compound; space group; case; functional; remark; result
AlTa; No. 141; Ge at the Al position (GeAl), site fraction 1/18; rMS-RPBEl; -; electronic density of states near the Fermi level (within about 0.4 eV) 0.583 states/eV per atom
AuTa2; No. 69; -; OFR2; -; electronic density of states near the Fermi level (within about 0.4 eV) 0.650 states/eV per atom
Rh9WSc2; No. 123; Ta at the Sc position (TaSc), site fraction 1/8; BEEF-vdW; -; electronic density of states near the Fermi level (within about 0.4 eV) 0.863 states/eV per atom
Ga6ScLa; No. 123; -; WC; -; electronic density of states near the Fermi level (within about 0.4 eV) 0.454 states/eV per atom
GdNiO3 (gadolinium nickelate); No. 167; N at the O position (NO), 8.33% N substitution; PBEsol+U+SOC; -; "electronic density of states near the Fermi level (within about 0.4 eV) 0.429 states/eV per atom; net spin magnetization integrated over the cell 28.36 μ_B; largest on-site spin moment 6.814 μ_B; largest magnitude of the atomic orbital moment μL 0.010 μ_B"
Sn2Ag6Sr; No. 123; Pb at the Ag position (PbAg) (14-fold site), site fraction 1/24; GAM; -; electronic density of states near the Fermi level (within about 0.4 eV) 0.326 states/eV per atom
Sn3AlIr4La2; No. 115; neutral La vacancy (VLa), 30 atoms/cell; PBEsol; -; electronic density of states near the Fermi level (within about 0.4 eV) 0.589 states/eV per atom
Bi2RhY; No. 129; neutral Rh vacancy (VRh), 32 atoms/cell; HSE06; -; electronic density of states near the Fermi level (within about 0.4 eV) 0.501 states/eV per atom
TaW2Mo; Immm; neutral W-on-Ta antisite, 36-atom cell; N12; -; electronic density of states near the Fermi level (within about 0.4 eV) 0.442 states/eV per atom
Ni2PdPtFe6; No. 99; Cr at the Fe position (CrFe) (site 3 of 6), 8.33% Cr substitution; WC; doubtful: the run may have ended in a false, metastable or unconverged electronic or spin state; "electronic density of states near the Fermi level (within about 0.4 eV) 1.001 states/eV per atom; spin polarization near the Fermi level -25.73 %; net spin magnetization integrated over the cell 35.26 μ_B"
VMoPtNi; Pmmm; Ti substituting for V, 1 in 8; r2SCAN; -; electronic density of states near the Fermi level (within about 0.4 eV) 0.808 states/eV per atom
Ga4Pd2RuCa; No. 166; -; r2SCAN; -; electronic density of states near the Fermi level (within about 0.4 eV) 0.382 states/eV per atom
AgSc3Mg2; No. 123; neutral H interstitial defect (H_i), 24 atoms/cell; optB88-vdW; -; electronic density of states near the Fermi level (within about 0.4 eV) 1.038 states/eV per atom
BiRh4Sr2Sb3; No. 21; Sn at the Sb position (SnSb) (5-fold site), site fraction 1/9; AM05; -; electronic density of states near the Fermi level (within about 0.4 eV) 0.661 states/eV per atom
Pt12TaY3; No. 123; neutral Ta on the Y site (TaY) (site 2 of 2), 32 atoms/cell; HISS; -; electronic density of states near the Fermi level (within about 0.4 eV) 0.206 states/eV per atom
AlCo2Si2; No. 164; Mo at the Co position (MoCo), 16.7% Mo substitution; optB88-vdW; -; electronic density of states near the Fermi level (within about 0.4 eV) 0.520 states/eV per atom